First-principles data

## Mo(110) with one threefold-site O atom per two top-layer Mo atoms (2×1 periodicity), surface Mo atom (bonded to H, O and 10 Mo, and to C of the adsorbate; 1.0 Å below the adsorbate-free surface's top heavy atom) beside intact adsorbed AlEt3, surface coverage 0.89 nm⁻²
RPBE ΔSCF on r2SCAN+rVV10 geometries results
remark: its lab check passed, but had no case like this; at best metastable, as a reacted form is lower
molybdenum 3d5/2 electron binding energy below the Fermi level after calibration against a single experimental peak: 228.09 eV
Mo 3d5/2 chemical shift referenced to the substrate's own Mo 3d5/2 line: 0.19 eV

## wurtzite gallium nitride, hydrogen interstitial paired with a hydrogen interstitial, charge 0, atom: N with 4 Ga at 1.94 to 1.98 Å, 2.2 Å from the defect
r2SCAN results
ground-state partial charge on nitrogen from Bader analysis: -1.61 e
Bader charge difference Δq of N (defective minus pristine crystal): 0.00 e